Computed values

formula & symmetry & case & theory & remark & ⁶⁷Zn isotropic hyperfine interaction A_iso [MHz] & b(⁶⁷Zn) (hyperfine convention A∥ = a + 2b) [MHz] \\
\hline
wurtzite OZn & P63mc & Rh(Zn) center, charge +1, spin 1, about C3v symmetry, nucleus: Zn with 4 O at 1.96 to 1.97 Å, 3.34 Å from the atom with the most spin, mean of 6 alike & r2SCAN on HSE06 geometries & the isotropic part lacks core polarization & 1.32 & -0.52 \\